Calculated properties

Task: estimate the DFT-PBE result for RhCo in R3̄m ((112̄0)-plane biaxial strain: +3.6%).
Answer: magnetic moment 1.25 μ_B/atom

Q: What does DFT (LDA) give for ordered Al₂S₁.₅Se₁.₅ in P2/m (+1.5% axial strain in the [100] direction)?
A: The calculated VBM–CBM gap is 0.36 eV.

Task: estimate the vdW-DF result for NaReO4 in I41/amd.
Answer: atomic volume 17.5 Å^3/atom

Q: What does PET-OMAD-S (machine-learned potential) give for Zn₃HgSSe₂Te in Pm?
A: The B_0 is 56 GPa.

Q: What does PBE+D3(BJ) give for Td-tungsten(IV) telluride?
A: The atomic volume is 24.7 Å^3/atom.

Q: What does PET-OMat-S (machine-learned potential) give for zinc tin trioxide (ZnSnO₃) in C2/m ((100)-plane biaxial strain: +0.8%)?
A: The strain energy E_s is 0.851 meV per atom and the mean biaxial stress (tension positive) is 1.349 GPa.

Q: What does rev-vdW-DF2 give for Sn₄SSe₂Te in Pm?
A: The mean first-shell distance ⟨R⟩ for the Sn site is 2.796 angstrom.

Q: What does DFT (LDA) give for cubic cadmium(II) selenide in F4̄3m?
A: The calculated VBM–CBM gap is 0.41 eV.
Experiment gives CdSe (F-43m) a band gap of 1.7 eV (zincblende, 300 K).